| formula | symmetry | system | method | remark | result |
|---|---|---|---|---|---|
| TiW2(001) | #139 | 9.5 Å film | PET-OMAD-S (machine-learned potential) | - | surface energy per unit area 4.45 J m-2 |
| AlBr2Cl4Ti | #2 | - | MACE-MPA-0 (machine-learned potential) | - | bulk modulus K 26 GPa |
| Pt2SSe3 | - | neutral platinum antisite on the selenium site (site 1 of 2) in a sheet, 24-atom cell | MS2 | doubtful | E_vac − E_CBM 4.44 eV |
| CsKO4Pt2(010) | #38 | 12.7 Å film | r2SCAN meta-GGA | - | work function 3.64 eV |
| SrZnGa2 | Cmcm | (001) surface, 6.7 Å film | r2SCAN meta-GGA | doubtful | DOS within ~0.2 eV of EF 0.374 states/eV per atom |
| AlGa2In2N5(100) | #5 | 11.1 Å film | MS1 | - | theoretical minimum direct band gap 0.720 eV |
| MgGeP2 | I-42d | Hf substituting for Mg, 1 in 8 | r2SCAN meta-GGA | doubtful | net spin magnetisation per cell 1.954 μ_B; maximum local spin moment 0.515 μ_B |
| Sr2MgAg | Fm-3m | La substituting for Sr, 1 in 16 | r2SCAN meta-GGA | - | substitution energy E_sub -0.18 eV |
| Mo2SSe2Te | #156 | neutral molybdenum vacancy (next to 3 S and 3 Se), 24-atom cell, from the pure elements | r2SCAN+rVV10 | - | defect formation energy 5.91 eV |
| CaMg2Pd9 | #123 | gold replacing palladium (site 3 of 4), 1 in 18 | AM05 | - | DOS within ~0.4 eV of EF 0.793 states/eV per atom |
| InIrY4 | #216 | rhodium replacing iridium, 1 in 4 | mBEEF | - | DOS within ~0.4 eV of EF 0.799 states/eV per atom |
| Ca2ZrPbO6 | R3 | Se substituting for O (site 1 of 2), 1 in 24 | HSE06 hybrid DFT | - | theoretical maximum gap around the Fermi energy 2.732 eV; theoretical energy separation between the highest filled and lowest empty states 2.732 eV |
| TiCu3S4 | I-42m | - | DFT (PBEsol) | - | DOS within ~0.4 eV of EF 0.707 states/eV per atom |
| Hf5Se6Te4 | #8 | two-dimensional (2D) nanosheet, 1 layer | rVV10 | - | cleavage energy Ecl 0.37 J m-2 |
| RuZn3Zr2 | #166 | neutral zinc vacancy, 24-atom cell | HSE06 hybrid DFT | - | DOS within ~0.4 eV of EF 0.683 states/eV per atom |
| CoGaGe | - | (110) film, about 10 Å thick (on the ordered crystal's own axes), with Ni for the outermost Co | PBEsol+DMFT | - | maximum long-time d-shell magnetic moment in the paramagnetic phase 0.142 μ_B; largest equal-time local magnetic moment of any d shell 1.355 μ_B; effective mass enhancement 1.214 |